cubic BAs, Cu_i, q = +1 by DFT (r2SCAN) → isotropic on-site force constant of Cu 6.2 eV/Å²